Computed values

Task: estimate the PET-OMat-S (machine-learned potential) result for V2Mn3CoSi2 in R3m.
Answer: K0 228 GPa

Q: What does r²SCAN give for CrMo2Co5 in Cmmm (remark: doubtful)?
A: The K0 is 167 GPa.

Q: What does HSE06 give for Sc3ZnO in Pm-3m?
A: The K0 is 107 GPa.

Task: estimate the SevenNet-0 (machine-learned potential) result for RbAgGaF6 in C2 (remark: doubtful).
Answer: K0 26 GPa

Q: What does SevenNet-l3i5 (machine-learned potential) give for LaNi2Ga in R-3m?
A: The K0 is 93 GPa.

Task: estimate the MACE-MPA-0+D3(BJ) (machine-learned potential) result for ordered PbIn1.5Ga0.5O4 in R-3m.
Answer: K0 109 GPa

Q: What does SevenNet-l3i5 (machine-learned potential) give for WNi2Cu in P4/mmm?
A: The K0 is 254 GPa.

Task: estimate the PET-OMat-S (machine-learned potential) result for CrFe2Rh3 in Cmmm.
Answer: K0 130 GPa

Q: What does PET-OMat-S (machine-learned potential) give for Y2ScIn3Se6 in C2/m?
A: The K0 is 38 GPa.

Q: What does SevenNet-l3i5 (machine-learned potential) give for copper(II) hexafluorosilicate in P-1?
A: The K0 is 38 GPa.

Task: estimate the r²SCAN result for ordered BeZn0.5Hg0.5S2 in Pm.
Answer: K0 80 GPa

Task: estimate the PBEsol result for NiAu2 in I4/mmm.
Answer: K0 187 GPa

Task: estimate the r²SCAN result for BaMgSi in Pnma.
Answer: K0 36 GPa

Q: What does PET-OMAD-S (machine-learned potential) give for Zn6TeS5 in P31m?
A: The K0 is 70 GPa.

Q: What does SevenNet-0 (machine-learned potential) give for TaPtNiCu in I-4m2?
A: The K0 is 190 GPa.

Q: What does PBEsol give for Li2Ba2ZrS5 in C2/m?
A: The K0 is 45 GPa.

Q: What does PBEsol give for AgInSe2O8 in C2/m?
A: The K0 is 38 GPa.

Q: What does MACE-MPA-0+D3(BJ) (machine-learned potential) give for ThOI2 in R3m?
A: The K0 is 49 GPa.

Task: estimate the PET-MAD-S 1.6 (machine-learned potential) result for Mg3YLu2Ir2Au in Amm2.
Answer: K0 92 GPa

Q: What does PET-OMat-S (machine-learned potential) give for TiIn3Al4N8 in P3m1?
A: The K0 is 143 GPa.

Task: estimate the PET-OMAD-S (machine-learned potential) result for CdZnPbGeAs4 in I-4.
Answer: K0 55 GPa

Task: estimate the rVV10 result for Al5GaSe6 in Cm (remark: doubtful: it relaxed to a cell whose proportions differ from the given one's by over 8%).
Answer: K0 31 GPa

Task: estimate the PBEsol result for MgCo2P2 in Fmmm.
Answer: K0 167 GPa

Q: What does PBEsol give for LaY3Ni4O10 in Pm?
A: The K0 is 163 GPa.

Q: What does PBEsol give for Y3CBi in P63/mmc?
A: The K0 is 55 GPa.

Q: What does PBEsol give for Ir3Rh3TiAl in Fmmm?
A: The K0 is 283 GPa.

Q: What does rVV10 give for Sn3Se4 in R-3m?
A: The K0 is 39 GPa.

Task: estimate the rVV10 result for Hf3PtS4Te4 in P2/m.
Answer: K0 27 GPa

Task: estimate the PET-MAD-S 1.6 (machine-learned potential) result for ordered Ba0.75Ca0.25Te in P2/c.
Answer: K0 33 GPa

Task: estimate the r²SCAN result for MgFe3C in Pm-3m (remark: doubtful).
Answer: K0 143 GPa

Task: estimate the PBEsol result for Au3Ag2Zn2 in C2/m.
Answer: K0 137 GPa

Task: estimate the HSE06 result for Cs2K4IBr5 in Cmmm.
Answer: K0 12 GPa